Q: What does transition-state theory on rev-vdW-DF2//r2SCAN+rVV10 (no better than guessing on published processes) give for the initial uptake of bis(2,4-dimethylpentadienyl)ruthenium after the inhibitor acetylacetone (enol) (100 Pa; a full layer wherever it stays) on bare Ru(0001) versus amorphous Si3N4 with 4.3 NH2 and 4.3 NH per nm² (precursor at 10 Pa) (remark: this method missed its lab check on sticking probabilities; first steps on ideal surfaces, not a film's selectivity; one patch of a glass that a learned potential made; the slab has a lower form; this approach missed its lab check on selectivity; uptake on Ru(0001) may be too high)?
A: The log10[uptake rate on Ru(0001) / uptake rate on Si₃N₄] at 150 °C is 2.2, the log10[uptake rate on Ru(0001) / uptake rate on Si₃N₄] at 250 °C is 0.2 and the log10[uptake rate on Ru(0001) / uptake rate on Si₃N₄] at 350 °C is -0.3.